Q: What does DFT-PBEsol give for AgSbS (space group C2/m) (remark: doubtful: it relaxed to a cell whose proportions differ from the given one's by over 8%; without LO-TO splitting)?
A: The maximum zone-center phonon frequency (no LO-TO splitting) is 260 cm^-1.

Q: What does DFT-PBEsol give for TaNi2Cu (space group P4/mmm) (remark: without LO-TO splitting)?
A: The maximum zone-center phonon frequency (no LO-TO splitting) is 225 cm^-1.

Q: What does DFT-PBEsol give for BaHgAsH (space group P4/nmm) ((001) biaxial strain, ε = -0.5%) (remark: without LO-TO splitting)?
A: The maximum zone-center phonon frequency (no LO-TO splitting) is 776 cm^-1.

Q: What does DFT-r2SCAN give for In5PAs3Sb (space group R3m) (remark: without LO-TO splitting)?
A: The maximum zone-center phonon frequency (no LO-TO splitting) is 309 cm^-1.

Task: estimate the Stillinger-Weber (force field) result for ordered Cd0.75Zn0.25S0.5Te0.5 (space group P3m1) (under an applied pressure of 4.5 GPa) (remark: without LO-TO splitting).
Answer: maximum zone-center phonon frequency (no LO-TO splitting) 432 cm^-1

Q: What does DFT-PBEsol give for ordered AlP0.5Sb0.5 (space group Pmc2_1) (remark: without LO-TO splitting)?
A: The maximum zone-center phonon frequency (no LO-TO splitting) is 420 cm^-1.

Q: What does DFT (LDA) give for Ba2Sc2O5 (space group P4/mmm) (remark: without LO-TO splitting)?
A: The maximum zone-center phonon frequency (no LO-TO splitting) is 769 cm^-1.

Task: estimate the DFT-r2SCAN result for Ti3ReNi2 (space group P4/mmm) (+1.5% uniaxial strain along [100]) (remark: without LO-TO splitting).
Answer: maximum zone-center phonon frequency (no LO-TO splitting) 316 cm^-1

Q: What does DFT-r2SCAN give for ordered Sc0.4In0.2Al0.4N (space group C2/m) ((001) biaxial strain, ε = +2%) (remark: without LO-TO splitting)?
A: The maximum zone-center phonon frequency (no LO-TO splitting) is 736 cm^-1.

Q: What does DFT-r2SCAN give for ordered In0.8Al0.2As0.6Sb0.4 (space group R3m) ((0001) biaxial strain, ε = -1.5%) (remark: without LO-TO splitting)?
A: The maximum zone-center phonon frequency (no LO-TO splitting) is 321 cm^-1.

Task: estimate the HSE06+D3 result for NBrCl (space group P-1) (+0.8% biaxial strain in the (100) plane) (remark: without LO-TO splitting).
Answer: maximum zone-center phonon frequency (no LO-TO splitting) 2549 cm^-1

Task: estimate the DFT-HSE06 result for Cu3Au-type NbIr3 ((001) biaxial strain, ε = +2.25%) (remark: without LO-TO splitting).
Answer: maximum zone-center phonon frequency (no LO-TO splitting) 177 cm^-1

Q: What does DFT-r2SCAN give for chalcopyrite BeSiN2 (space group I-42d) (remark: without LO-TO splitting)?
A: The maximum zone-center phonon frequency (no LO-TO splitting) is 902 cm^-1.

Q: What does r2SCAN+D4 give for CuPS3 (space group P42/mnm) (+3.6% uniaxial strain along [001], other dimensions held) (remark: without LO-TO splitting)?
A: The maximum zone-center phonon frequency (no LO-TO splitting) is 563 cm^-1.

Q: What does SevenNet-0 (machine-learned potential) give for Ba2LaRuO6 (space group R-3) (under biaxial strain of +1.5% in the (0001) plane, other dimensions fixed) (remark: not the ground state; without LO-TO splitting)?
A: The maximum zone-center phonon frequency (no LO-TO splitting) is 672 cm^-1.

Q: What does DFT-PBEsol give for ordered Sr0.5Ca0.5YAu2Zn2 (space group C2/m) ((001) biaxial strain, ε = -1.2%) (remark: without LO-TO splitting)?
A: The maximum zone-center phonon frequency (no LO-TO splitting) is 196 cm^-1.

Q: What does DFT-r2SCAN give for Na3Sr3AsSb2 (space group P-62m) (at 4.5 GPa) (remark: without LO-TO splitting)?
A: The maximum zone-center phonon frequency (no LO-TO splitting) is 232 cm^-1.

Q: What does DFT-r2SCAN give for Re2As3P5 (space group P1) (remark: without LO-TO splitting)?
A: The maximum zone-center phonon frequency (no LO-TO splitting) is 481 cm^-1.

Task: estimate the PET-OMAD-S (machine-learned potential) result for AgCuAl2 (space group Pmmm) (remark: without LO-TO splitting).
Answer: maximum zone-center phonon frequency (no LO-TO splitting) 254 cm^-1

Q: What does DFT-PBEsol give for ZnGa2S2Te2 (space group C2) (remark: without LO-TO splitting)?
A: The maximum zone-center phonon frequency (no LO-TO splitting) is 319 cm^-1.

Q: What does MACE-MPA-0 (machine-learned potential) give for CaZnO2 (space group P3_121) (remark: without LO-TO splitting)?
A: The maximum zone-center phonon frequency (no LO-TO splitting) is 558 cm^-1.

Q: What does DFT-r2SCAN give for Ba2Nb2O7 (space group C2/m) (remark: without LO-TO splitting)?
A: The maximum zone-center phonon frequency (no LO-TO splitting) is 890 cm^-1.

Task: estimate the DFT-PBEsol result for anti-Ruddlesden–Popper Ca4Bi2O ([001]–[110] shear strain: +2.25%) (remark: without LO-TO splitting).
Answer: maximum zone-center phonon frequency (no LO-TO splitting) 313 cm^-1

Q: What does DFT-PBEsol give for Li3LaBi2 (space group P-3m1) (remark: without LO-TO splitting)?
A: The maximum zone-center phonon frequency (no LO-TO splitting) is 358 cm^-1.